Compound & System & Method & Remark & Result \\
\hline
α-cristobalite SiO2(101) with 4.9 single silanols per nm² & reaction O-SiHMe2* + O3 → O-SiHMe(OOOMe)* (oxidant's insertion; following O-H* + SiH2Me2 → O-SiHMe2* + H2; the grafted Si is bonded to one O of the surface), 1.63 nm² cell & RPBE//r2SCAN+rVV10 & not checked against measurements; a lower path may exist; a spin crossing wasn't calculated; one determinant describes ozone poorly; other bonds change too & ΔE‡ (from the adsorbed state) 1.00 eV; E$_{TS}$ relative to separated reactants 1.09 eV; activation energy of the reverse reaction 3.24 eV; maximum uphill energy along the reaction pathway, from any state to any later one 1.09 eV \\
diamond(111), with one H on each top C atom & etch step (*C)3CH + I(g) → (*C)3C• + HI(g) (I• taking H), 0.88 nm² cell & RPBE//r2SCAN+rVV10 & r2SCAN+rVV10 missed its lab check on barriers; no saddle was found; semilocal DFT tends to lower or remove radicals' barriers; the gas has taken charge in one state, which semilocal DFT tends to put too low & barrier height measured from the adsorbed state 1.42 eV \\
pristine GaP(110) surface & etch step CHF3(g) → CHF2 (on 1 P) + F (on 1 Ga) (CHF3 breaking its C-F bond), cell area 1.25 nm² & ωB97M-V//r2SCAN+rVV10 & not checked against measurements & barrier height measured from the adsorbed state 1.48 eV; transition state energy with respect to the separated reactants 1.14 eV; activation energy of the reverse reaction 2.10 eV; effective activation energy E$_{a}$,eff (largest uphill climb from any state to a later one) 1.48 eV \\
bare GaSb(110) & etch step *GaBr + HBr(g) → *GaBr-Br + H (on 1 Sb), where Br is shared with Ga (HBr splitting its H-Br bond; once the site has reacted with 1 HBr), 1.58 nm² cell & RPBE//r2SCAN+rVV10 & not checked against measurements; a barrierless path may exist; a higher saddle may lie on the way; the molecule first splits at other atoms; the saddle covers only a later part of the step & E$_{a}$ from the start of the path 0.69 eV; TS energy relative to isolated reactants 0.13 eV \\
H-passivated Ge(001)-(2×1) & reaction GeCl2(g) + H* → GeHCl2* (insertion in a surface bond) at a surface Ge atom, surface supercell of 2.56 nm² & ωB97M-V//r2SCAN+rVV10 & not checked against measurements & ΔE‡ (from the adsorbed state) 1.41 eV; E$_{TS}$ relative to separated reactants 0.74 eV; activation energy of the reverse reaction 1.78 eV; maximum uphill energy along the reaction pathway, from any state to any later one 1.41 eV \\
otherwise hydrogen-covered, 2×1-reconstructed (001) surface of silicon & reaction Ge2H5* + H* → GeH2* + GeH4(g) (elimination from an adsorbed fragment; the group's GeH3 leaves with the other site's H, and its Ge atom bonds to that site) at the two atoms of one dimer (Ge-Ge2H5 and Ge-H), simulation cell of area 2.36 nm² & r2SCAN+rVV10 & not checked against measurements & energy barrier 2.37 eV \\
otherwise H-terminated 4H-SiC(0001) & reaction H(g) + NH2* → NH* + H2(g) (abstraction by a radical) at a surface Si atom, H adsorbed on a neighbouring Si atom, 0.98 nm² slab cell & HSE06-D3(BJ)//r2SCAN+rVV10 & r2SCAN+rVV10 missed its lab check on barriers & ΔE‡ (from the adsorbed state) 0.72 eV; E$_{TS}$ relative to separated reactants 0.69 eV; reverse activation barrier measured from the adsorbed final state 0.27 eV; overall kinetic barrier for reaction and desorption (largest cumulative climb between any state and a later one) 0.72 eV \\
otherwise clean GaN(10$\bar{1}$0) surface & reaction H* + H* → H2(g) (recombinative desorption) at two top atoms that face each other across a trough (Ga-H and N-H), surface supercell of 1.32 nm² & HSE06-D3(BJ)//r2SCAN+rVV10 & r2SCAN+rVV10 missed its lab check on barriers & energy barrier 1.46 eV; reverse activation barrier measured from the adsorbed final state 0.13 eV; overall kinetic barrier for reaction and desorption (largest cumulative climb between any state and a later one) 1.52 eV \\
amorphous Ta$_{2}$O$_{5}$ with 4.7 OH groups per square nanometer & reaction O-Ta(NMe2)4* + H2O → O-Ta(NMe2)3(OH)* + HNMe2 (co-reactant's ligand exchange; following O-H* + Ta(NMe2)5 → O-Ta(NMe2)4* + HNMe2; the grafted Ta is bonded to one O and one OH of the surface), surface supercell of 1.27 nm² & RPBE//r2SCAN+rVV10 & r2SCAN+rVV10 missed its lab check on barriers; a barrierless path may exist; one patch of a glass that a learned potential made & ΔE‡ (from the adsorbed state) 0.00 eV; E$_{TS}$ relative to separated reactants 0.55 eV; reverse activation barrier measured from the adsorbed final state 0.64 eV \\
amorphous Al2O3 with 7.2 OH per nm² & reaction O-H* + InMe3 → O-InMe2* + CH4 (first ligand exchange), 1.11 nm² cell & rev-vdW-DF2//r2SCAN+rVV10 & r2SCAN+rVV10 missed its lab check on barriers; one patch of a glass that a learned potential made & ΔE‡ (from the adsorbed state) 0.47 eV; E$_{TS}$ relative to separated reactants -0.58 eV; reverse activation barrier measured from the adsorbed final state 1.74 eV \\
pristine MgO(100) surface & reaction WF6 → WF5* + F* (dissociative adsorption), surface supercell of 1.41 nm² & HSE06-D3(BJ)//r2SCAN+rVV10 & r2SCAN+rVV10 missed its lab check on barriers & ΔE‡ (from the adsorbed state) 1.31 eV; E$_{TS}$ relative to separated reactants -1.05 eV; activation energy of the reverse reaction 2.28 eV \\
Si(100)(2×1)-Cl, one Cl atop each dimer atom & etch step (*Si)2(*SiCl)SiCl + H(g) → (*Si)(*SiCl)SiHCl + *Si• (H• breaking the Si-Si back bond), cell area 1.18 nm² & HSE06-D3(BJ)//r2SCAN+rVV10 with a ωB97M-V cluster correction & r2SCAN+rVV10 missed its lab check on barriers; semilocal DFT tends to lower or remove radicals' barriers; the saddle may be that of another motion & barrier height measured from the adsorbed state 0.04 eV; transition state energy with respect to the separated reactants 0.05 eV; activation energy of the reverse reaction 0.92 eV; effective activation energy E$_{a}$,eff (largest uphill climb from any state to a later one) 0.05 eV \\
β-Si3N4(0001) with 6.0 NH2 and 6.0 NH per nm² & etch step (*N)2(*NH)SiCl + HF(g) → (*N)2SiClF···*NH2 (HF adding across the Si-N back bond (to *NH)), 1.50 nm² cell & HSE06-D3(BJ)//r2SCAN+rVV10 & r2SCAN+rVV10 missed its lab check on barriers; a higher saddle may lie on the way & barrier height ΔE‡ above the adsorbed pre-reaction complex 1.71 eV \\
bare β-Mo2N(001) & etch step *NH + HF(g) → F (on 1 Mo) + *NH-H (HF splitting its H-F bond; once the site has reacted with 1 HF), 1.44 nm² cell & r2SCAN+rVV10 & not checked against measurements; a higher saddle may lie on the way; r2SCAN+rVV10's magnetism here may be an artefact; the saddle covers only a later part of the step; the surface is metastable, as it has a lower form & barrier height measured from the adsorbed state 0.73 eV; transition state energy with respect to the separated reactants -0.24 eV \\
hydroxylated wz-ZnO(0001) with 5.6 bridging OH per nm² & reaction OH* + NH3 → NH2* + H2O (surface group's replacement), surface supercell of 1.08 nm² & ωB97M-V//r2SCAN+rVV10 & not checked against measurements; the polar slab has an unscreened field; the product isn't quite the equation's & ΔE‡ (from the adsorbed state) 0.47 eV; E$_{TS}$ relative to separated reactants -0.57 eV; reverse activation barrier measured from the adsorbed final state 0.02 eV; overall kinetic barrier for reaction and desorption (largest cumulative climb between any state and a later one) 1.44 eV \\
adsorbate-free Al(111) & reaction WCl5 → WCl4* + Cl* (dissociative adsorption), surface supercell of 1.10 nm² & rev-vdW-DF2//r2SCAN+rVV10 & r2SCAN+rVV10 missed its lab check on barriers & ΔE‡ (from the adsorbed state) 0.20 eV; E$_{TS}$ relative to separated reactants -2.67 eV; activation energy of the reverse reaction 0.57 eV \\
clean AlN(10-10) & reaction Ga(C2H5)3(g) → Ga(C2H5)2* + C2H5* (dissociative adsorption; Ga(C2H5)2 goes to the N atom and C2H5 to the Al atom) at two top atoms that face each other across a trough (bare Al and bare N), 1.23 nm² cell & ωB97M-V//r2SCAN+rVV10 & r2SCAN+rVV10 missed its lab check on barriers; a higher saddle may lie on the way & ΔE‡ (from the adsorbed state) 0.63 eV; E$_{TS}$ relative to separated reactants -2.09 eV; activation energy of the reverse reaction 0.33 eV \\
amorphous InGaZnO4 with 6.9 OH per nm² & reaction O-AlMeCl* + H2O → O-AlCl(OH)* + CH4 (co-reactant's ligand exchange; following O-H* + AlMe2Cl → O-AlMeCl* + CH4; the grafted Al is bonded to one O and one OH of the surface), 1.16 nm² cell & RPBE//r2SCAN+rVV10 & r2SCAN+rVV10 missed its lab check on barriers; a higher saddle may lie on the way; one patch of a glass that a learned potential made; other bonds change too; the barrier may be largely the molecule's release from another site & ΔE‡ (largest minimum-to-saddle-point energy rise) 1.20 eV; E$_{TS}$ relative to separated reactants 0.93 eV; ΔE‡_rev, largest rise from a minimum to a saddle 2.06 eV \\
hydroxylated monoclinic HfO$_{2}$ (001) with a bridging OH density of 7.6 nm⁻² & reaction O-H* + O-SiH(NMe2)2* → (O)2SiH(NMe2)* + HNMe2 (later ligand exchange; following O-H* + SiH(NMe2)3 → O-SiH(NMe2)2* + HNMe2; the grafted Si is bonded to one O of the surface), simulation cell of area 1.06 nm² & HSE06-D3(BJ)//r2SCAN+rVV10 & r2SCAN+rVV10 missed its lab check on barriers; a higher saddle may lie on the way; a lower path may exist & energy barrier 0.74 eV \\
pristine InAs(110) surface & reaction WF6 → WF5* + F* (dissociative adsorption), surface supercell of 1.57 nm² & rev-vdW-DF2//r2SCAN+rVV10 & r2SCAN+rVV10 missed its lab check on barriers & ΔE‡ (from the adsorbed state) 0.91 eV; E$_{TS}$ relative to separated reactants 0.51 eV; activation energy of the reverse reaction 0.54 eV; maximum uphill energy along the reaction pathway, from any state to any later one 0.91 eV \\
($\bar{1}$11) face of β-ZrF$_{4}$ & ligand transfer F* + Zn(C2H5)2 → C2H5* + ZnF(C2H5), which hands C2H5 to a top Zr atom (originally bonded to 6 F), cell area 1.80 nm² & HSE06-D3(BJ)//r2SCAN+rVV10 & r2SCAN+rVV10 missed its lab check on barriers; a lower path may exist & barrier height measured from the adsorbed state 0.41 eV; transition state energy with respect to the separated reactants -0.28 eV; reverse reaction barrier with the products still adsorbed 0.09 eV \\
amorphous ZrO2 & reaction Zr-O + HBr → Zr-Br + H-O of one molecule with one Zr-O bond, at the bond with the lowest transition state found & r2SCAN+rVV10 & barely checked against measurements; a learned potential made the glass; probably about 0.2 eV too low, to judge by coupled cluster on molecules; the search is unsure in glasses with a metal; the molecule may have easier ways to react & activation barrier ΔE‡ referenced to the molecule's most stable precursor state at the bond 0.05 eV \\
otherwise clean GaAs(110), strained by +3.0% in its plane & reaction H* + H* → H2(g) (recombinative desorption) at two bonded surface atoms (Ga-H and As-H), 1.44 nm² cell & RPBE//r2SCAN+rVV10 & r2SCAN+rVV10 missed its lab check on barriers; a higher saddle may lie on the way & energy barrier 1.31 eV; reverse activation barrier measured from the adsorbed final state 1.38 eV \\
Ni(111) with 1.2×10¹⁴ Br/cm² on its terrace & etch step *NiBr + *Br → NiBr2(g) (the Ni is an adatom, and takes Br from the terrace), cell area 0.83 nm² & rev-vdW-DF2//r2SCAN+rVV10 & not checked against measurements; a higher saddle may lie on the way & reaction barrier 0.07 eV; reverse reaction barrier with the products still adsorbed 0.22 eV \\
hydroxylated hexagonal La$_{2}$O$_{3}$(0001) with a surface OH concentration of 10.0 × 10¹⁴ cm⁻² & reaction O-La(C5H5)2* + H2O → O-La(C5H5)(OH)* + CpH (co-reactant's ligand exchange; following O-H* + LaCp3 → O-La(C5H5)2* + CpH; the grafted La is bonded to one O and two OH of the surface), surface supercell of 1.20 nm² & rev-vdW-DF2//r2SCAN+rVV10 & r2SCAN+rVV10 missed its lab check on barriers; the barrier may be largely the molecule's release from another site; the reference surface relaxed to a lower form; the surface rearranged as it relaxed & ΔE‡ (from the adsorbed state) 0.85 eV; E$_{TS}$ relative to separated reactants -0.06 eV; reverse activation barrier measured from the adsorbed final state 0.36 eV; overall kinetic barrier for reaction and desorption (largest cumulative climb between any state and a later one) 0.99 eV \\
(01$\bar{1}$2) surface of GaF$_{3}$ with one extra GaF$_{3}$ unit & ligand transfer F* + Si(CH3)4 → CH3* + SiF(CH3)3, which hands CH3 to the added Ga atom (originally bonded to 6 F), cell area 2.01 nm² & HSE06-D3(BJ)//r2SCAN+rVV10 & r2SCAN+rVV10 missed its lab check on barriers; a higher saddle may lie on the way; a surface atom is also pulled from its site; the barrier may be largely the molecule's release from another site; the saddle covers only part of the step; the saddle may be that of another motion & barrier height measured from the adsorbed state 1.27 eV; transition state energy with respect to the separated reactants 0.33 eV; reverse reaction barrier with the products still adsorbed 2.50 eV \\
hydroxylated β-Ga$_{2}$O$_{3}$(010) with 5.8 terminal and 5.8 bridging OH/nm² & reaction O-SnMe(NMe2)2* + H2O → O-SnMe(NMe2)(OH)* + HNMe2 (co-reactant's ligand exchange; following O-H* + SnMe(NMe2)3 → O-SnMe(NMe2)2* + HNMe2; the grafted Sn is bonded to one O and one OH of the surface), surface supercell of 1.37 nm² & rev-vdW-DF2//r2SCAN+rVV10 & r2SCAN+rVV10 missed its lab check on barriers; a higher saddle may lie on the way; the barrier may be largely the molecule's release from another site & ΔE‡ (from the adsorbed state) 0.70 eV; E$_{TS}$ relative to separated reactants 0.01 eV; reverse activation barrier measured from the adsorbed final state 0.60 eV \\
OH-terminated anatase TiO$_{2}$(001) with 4.7 terminal OH groups per nm² & reaction O-Ti(OiPr)3* → O-Ti(OH)(OiPr)2* + MeCH=CH2 (alkene elimination; following O-H* + Ti(OiPr)4 → O-Ti(OiPr)3* + iPrOH; the grafted Ti is bonded to one O and one OH of the surface), surface supercell of 1.28 nm² & HSE06-D3(BJ)//r2SCAN+rVV10 & not checked against measurements; the forward barrier counts from a state in which a bond has already changed & barrier height with respect to an intermediate 2.03 eV; reverse activation barrier measured from the adsorbed final state 1.18 eV \\
Ta(110) with 3.3×10¹⁴ Cl/cm² on its terrace & etch step *TaOCl + *Cl → TaOCl2(g) (the Ta is an adatom, and takes Cl from the terrace), cell area 1.23 nm² & r2SCAN+rVV10 & not checked against measurements; a higher saddle may lie on the way & reaction barrier 0.88 eV; reverse reaction barrier with the products still adsorbed 0.21 eV \\
amorphous-phase CaMgSi$_{2}$O$_{6}$ & reaction Si-O + NH3 → Si-NH2 + H-O of one molecule with one Si-O bond, one site chosen for a low-lying TS, d(Si–O) = 1.7 Å, ∠Si–O–Si = 126°, 5 O on the attacked Si, 2 Si on the leaving O & r2SCAN+rVV10 & barely checked against measurements; a learned potential made the glass; other bonds change too; probably about 0.2 eV too low, to judge by coupled cluster on molecules; the search is unsure in glasses with a metal; includes the molecule's move from another atom, where it may react more easily & activation barrier ΔE‡ referenced to the molecule's most stable precursor state at the bond 0.60 eV \\
hydroxylated bixbyite Y2O3(111), with 3.1 bridging OH per nm² & reaction O-Y(C5H5)2* + H2O → O-Y(C5H5)(OH)* + CpH (co-reactant's ligand exchange; following O-H* + YCp3 → O-Y(C5H5)2* + CpH; the grafted Y is bonded to one O and one OH of the surface), 1.94 nm² cell & ωB97M-V//r2SCAN+rVV10 & r2SCAN+rVV10 missed its lab check on barriers; the barrier may be largely the molecule's release from another site & ΔE‡ (from the adsorbed state) 1.37 eV; E$_{TS}$ relative to separated reactants 0.32 eV; reverse activation barrier measured from the adsorbed final state 0.68 eV; overall kinetic barrier for reaction and desorption (largest cumulative climb between any state and a later one) 1.37 eV \\
amorphous-phase GeO$_{2}$ & reaction Ge-O + NH3 → Ge-NH2 + H-O of one molecule with one Ge-O bond, representative site, bond 1.76 Å, attacked Ge O-coordinated at 1.76, 1.76, 1.76 and 1.77 Å, leaving O 2×Ge at 126° to the bond & PBE0-D3(BJ) on r2SCAN+rVV10 geometries & barely checked against measurements; a learned potential made the glass; other bonds change too; probably about 0.2 eV too low, to judge by coupled cluster on molecules; the highest of 2 saddles; includes the molecule's move from another atom, where it may react more easily; a higher saddle may lie on the way & activation barrier ΔE‡ referenced to the molecule's most stable precursor state at the bond 2.05 eV \\